Calculated properties

r²SCAN on HSE06 geometries gives Be on Si's site next to Ti on Si's site in 4H-SiC in P63mc (4H polytype, charge 0, spin 1, on the hexagonal site of Si and the quasi-cubic site of Si, about Cs symmetry, nucleus: Be with 4 C at 1.79 to 2.05 Å, part of the defect, 2.04 Å from the atom with the most spin) an A_iso(⁹Be) of 5.01 MHz, a ⁹Be anisotropic hyperfine parameter b (A∥ = a + 2b) of 0.65 MHz, an e²qQ/h (⁹Be) of -1.20 MHz and a spin-up minus spin-down electron count in the atom's Voronoi cell of 0.096 electrons.